## Ag_n cluster (n = 6) on a 4H-SiC(0001) slab with all top Si atoms singly H-terminated, energetically best mounded or standing shape
r2SCAN+rVV10 results
shortest Ag-Ag distance within the cluster: 2.67 Å
shortest distance to a surface H atom: 2.17 Å
net Bader charge on the cluster: 0.05 e
net Hirshfeld spin moment on the cluster: 0.0 μB
adhesion energy against the free cluster frozen in this shape (positive if bound): 1.20 eV